NaLiCuSb (F$\bar{4}$3m) was studied in r2SCAN meta-GGA, where its net magnetic moment equals 0.00 μB per atom.

CuFe$_2$O$_2$F$_4$ (P4$_2$/mnm) was studied in r2SCAN meta-GGA, where its net magnetic moment equals 0.00 μB per atom.

Within HSE06 hybrid DFT, Bi$_2$Ti$_2$O$_5$Se$_2$ (I4/mmm) is found to have a net magnetic moment of 0.00 μB per atom.

CaY$_2$Se$_4$ (I$\bar{4}$2d) was studied in DFT (PBE), where its net magnetic moment equals 0.00 μB per atom.

ThMn (Pm-3m) was studied in r2SCAN meta-GGA, where its net magnetic moment equals 1.65 μB per atom.

La$_2$GeCl$_2$ (P$\bar{3}$m1) was studied in DFT (PBE), where its net magnetic moment equals 0.00 μB per atom.

P$_2$ICl$_7$ (P2$_1$) was studied in r²SCAN+D4, where its net magnetic moment equals 0.00 μB per atom.

KTP-type potassium germanyl phosphate was studied in HSEsol, where its net magnetic moment equals 0.00 μB per atom.

YZnSi (I$\bar{4}$m2) was studied in r2SCAN meta-GGA, where its net magnetic moment equals 0.00 μB per atom.

Within r2SCAN meta-GGA, SrMg2MnH8 (P-3m1) is found to have a net magnetic moment of 0.00 μB per atom.

Within r2SCAN meta-GGA, LiZn$_3$BO$_5$ (C222$_1$) is found to have a net magnetic moment of 0.00 μB per atom.

Within r2SCAN meta-GGA, Ba$_2$PdO$_3$ (Immm) is found to have a net magnetic moment of 0.00 μB per atom.